Calculated properties

orthorhombic Mn13Fe3 [No. 38], (100) in-plane biaxial strain of +2.4% / PBEsol (remark: doubtful) / average volume per atom: 11 A^3/atom
orthorhombic PbMg2Se2Te [No. 71], +1.5% axial strain in the [001] direction / HSE06 / unit cell dimension a: 4.043 angstrom / unit-cell parameter b: 6.104 angstrom / cell parameter along the c axis: 12.60 angstrom / density ρ: 5.783 g/cm3 / average nearest-neighbor distance: 2.789 angstrom / shortest Mg–neighbor distance in the first coordination shell: 2.664 angstrom
Y6In2CN [P4/mmm] / OFR2 / E_f: -0.9 eV atom⁻¹
rhombohedral BeHgZn2Se4 [No. 160], lattice parameters set to BeHgZn2S4 values / r²SCAN / calculated Eg^dir: 1.234 eV
orthorhombic TaVNi8 [No. 47] / PBEsol / average volume per atom: 11 A^3/atom
Zn4Mg3Se3Te4 [R3m] / r²SCAN / mh* (harmonic average over directions): 0.423 mₑ
hexagonal PuBr3 [No. 176] / r²SCAN / magnetic moment: 1.2 Bohr magnetons per atom
CdGeI4 [C2/m], at 6 GPa / r²SCAN+rVV10 / unit cell dimension a: 14.55 angstrom / unit-cell parameter b: 4.041 angstrom / cell parameter along the c axis: 6.911 angstrom / density ρ: 6.399 g/cm3 / average nearest-neighbor distance: 2.904 angstrom / shortest I–neighbor distance in the first coordination shell: 2.899 angstrom
hexagonal LaGa2 [No. 191] / r²SCAN / lowest optical-branch frequency at the BZ center (negative for an imaginary mode): 59.52 cm⁻¹
tetragonal CClP [No. 107], at a pressure of 1.5 GPa / rVV10 / average volume per atom: 26 A^3/atom
rhombohedral GeBi6Te10 [No. 166] / PET-MAD-S 1.6+D3(BJ) (machine-learned potential) / G_VRH: 17.80 GPa / E_Hill: 44.50 GPa / elastic stiffness c11: 59.57 GPa / elastic stiffness c12: 15.72 GPa / elastic stiffness c13: 19.50 GPa / elastic stiffness c33: 41.34 GPa
rhombohedral ordered CdS0.8Se0.2 [No. 160], (0001) in-plane biaxial strain of +1% / PBEsol / calculated band gap: 0.7 eV
Ge3TeSeS4, 2D slab, lattice parameters set to Sn3TeSeS4 values / LDA (remark: doubtful) / valence band maximum below the vacuum level: 6.3 eV
tetragonal Sc2OS2 [No. 129], (001) in-plane biaxial strain of +1.2% / PBEsol / average volume per atom: 17 A^3/atom
CrPt9Ag2 [P4/mmm], no spin / LDA / N(E) within ~0.4 eV of EF: 1.164 states/eV per atom
Mo2VSe6 [C2/m] / PBEsol+DMFT / maximum dynamically screened moment of a d shell in the paramagnetic state: 0.633 μ_B / max. d-shell μ_inst: 1.877 μ_B / quasiparticle mass enhancement factor m*/mb: 1.481
orthorhombic Ge3Nb3N4O6 [No. 38] / PBEsol / E_f: -1.4 eV atom⁻¹
monoclinic C5H5NO3S [No. 14], at a pressure of 6 GPa / r²SCAN+rVV10 (remark: doubtful) / mh* (harmonic average over directions): 4.169 mₑ
monoclinic Mg6TeSe5 [No. 12] / PBEsol / mh* (harmonic average over directions): 0.355 mₑ / G_VRH: 41.33 GPa / E_Hill: 101.2 GPa / Poisson's ratio νH in the Hill approximation: 0.225 / vL (polycrystal): 5.160 km/s
CoNi2Pd [P4/mmm], -1% biaxial strain in the (001) plane / EAM (force field) / energy difference ΔE with respect to the unstrained lattice: 1.093 meV/atom / ⟨σ∥⟩ (tension positive): -1.496 GPa
cubic Sr2ScRuO6 [No. 225] / PBEsol (remark: not the ground state) / magnetic moment: 0.2 Bohr magnetons per atom
Co2Ti3Ge4 [C2/m] / PBEsol / N(E) within ~0.2 eV of EF: 0.671 states/eV per atom
trigonal Mg2SnO4 [No. 164] / PBEsol (remark: without LO-TO splitting) / highest-frequency Γ mode without LO–TO splitting: 720 cm⁻¹
orthorhombic Rb4AuI2Cl [No. 65] / PET-OMat-S (machine-learned potential) / average volume per atom: 48 A^3/atom